PBE run on Sn2NiCu5 in Pmm2, #25, neutral V_Sn (site 1 of 2), vs. pure elements, 32 atoms/cell finished: E_form = 1.71 eV
MACE-MPA-0 (machine-learned potential) run on Ti2HfC3 in P-3m1, #164 finished: ΔEf = -0.88 eV per atom
PBE run on Zn2MgSiO5 in P4/nmm, #129 (remark: doubtful: the cell and its end members may not have kept one structure) finished: energy of mixing ΔE_mix (reference states: Zn3SiO5 and Mg3SiO5, both in space group P4/nmm) = 5.560 meV atom⁻¹
PBE run on Ti2GeSi3 in C2221, (110) surface, 17.9 Å film finished: work function Φ = 4.61 eV
PBE run on Si6GeC3Sn2 in P1, #1 finished: DOS within ~0.4 eV of EF = 0.159 states/eV per atom
r2SCAN run on PbGe11 in P3m1, #156, neutral V_Ge (site 5 of 11), 48-site supercell, μ_Ge at the Ge-rich limit finished: E_form = 2.43 eV
PBE+D3(BJ) run on ordered MoS0.5Se1.5 in Cm, #8, free-standing 2D crystal, 1-layer finished: ΔEf = -0.66 eV per atom
r2SCAN run on (0001)-oriented dhcp palladium surface, thickness t = 15.8 Å finished: DOS within ~0.2 eV of EF = 2.069 states/eV per atom
RPBE run on TiTaZr2Si8 in C222, #21 (remark: doubtful: it includes the strain energy of another functional's geometry) finished: ΔEf = -0.48 eV per atom
RPBE run on (1 0 0)-oriented PtCoFe surface in Imm2, #44, thickness t = 3.9 Å finished: net magnetic moment μ = 1.78 μB/atom
PBE run on Si (silicon), (0 0 1) surface plane, 5.4 Å thick hydrogen-passivated film finished: EA = 3.38 eV
PBEsol run on LaKC2O6 in Pmn2_1, #31 finished: cell length a = 5.114 Å, b = 6.404 Å, c-axis length = 8.283 Å, density = 3.648 g cm⁻³, average nearest-neighbor distance = 1.551 Å, mean nearest-neighbour (NN) distance of carbon for a coordination number of 3 = 1.295 Å
PBE run on (1 0 0)-oriented MnCaSi surface in P4/nmm, #129, thickness t = 7.8 Å (remark: doubtful: it includes the strain energy of another functional's geometry) finished: γ_surf = 1.22 J m⁻²
PBE run on ordered Bi2S1.5Te1.5, As_S (3-fold site) in a sheet, 1/6 substitution finished: cell length a = 4.206 Å, b = 7.299 Å, vertical height h between the lowest and highest atoms = 7.874 Å, average of the 3 shortest interatomic distances from the doping site = 2.835 Å, relative variation of the area per atom = -0.040 %
PBE+rVV10L run on (11-20)-oriented ZrSiC2 surface in R3m, #160, thickness t = 8.2 Å (remark: doubtful: it includes the strain energy of another functional's geometry) finished: γ_surf = 1.48 J m⁻²
r2SCAN run on (0 0 1)-oriented Cu3Co surface in C2/c, #15, thickness t = 7.0 Å finished: work function Φ = 4.54 eV
PBE run on FeS (iron(II) sulfide) in Pnma, #62, (0 0 1) surface plane, thickness t = 8.4 Å (remark: doubtful) finished: γ_surf = 0.49 J m⁻²
PBEsol run on (1 0 0)-oriented NbVSe4 surface in Cmmm, #65, thickness t = 17.3 Å finished: DOS within ~0.2 eV of EF = 0.727 states/eV per atom, degree of spin polarisation around EF = 3.20 %, maximum site-projected spin moment = 0.760 μ_B
PBE run on (0 1 0)-oriented Ga8LaNa surface in C2/m, #12, thickness t = 6.6 Å finished: work function Φ = 3.93 eV
PBE+D3(BJ) run on WMoSSe3 in P3m1, neutral Mo vacancy, 24-atom cell finished: mean radial shift ⟨Δr⟩ of the defect's first neighbours (negative if inward) = -0.081 Å, largest displacement of a host atom = 0.088 Å
PBEsol run on SrBaNBr in R3m, #160 finished: cell length a = 3.974 Å, c-axis length = 22.77 Å
optB88-vdW run on rock-salt thallium chloride, neutral V_Cl, 32-site supercell, μ_Tl at the Tl-rich limit (remark: doubtful: it includes the strain energy of another functional's geometry) finished: E_form = 1.16 eV
PBE+D4 run on Ga4TeSe2S in P2/m, sheet, 1 layer (remark: doubtful: it includes the strain energy of another functional's geometry) finished: ΔEf = -0.46 eV per atom
PBE+D3(BJ) run on ZnCdP2S6 in C2, #5, neutral P_S (site 2 of 3), 30-atom simulation cell finished: mean radial shift ⟨Δr⟩ of the defect's first neighbours (negative if inward) = -0.039 Å, largest displacement of a host atom = 0.126 Å